Computed values

NbO (niobium monoxide) in Pm-3m, no. 221, -0.75% uniaxial deformation along [111] / r2SCAN / mean density of states in a window of roughly ±0.2 eV centred on EF: 0.333 states/eV per atom / E_strain: 0.740 meV atom⁻¹ / σ (uniaxial, tension positive): -2.369 GPa
MnTiVO4 in Cm, no. 8, (010) plane strained biaxially by +1.6%, remaining dimensions unchanged / r2SCAN (remark: doubtful: the average over energy may be far from the value at the Fermi level itself, and can even change the other way) / mean density of states in a window of roughly ±0.2 eV centred on EF: 0.166 states/eV per atom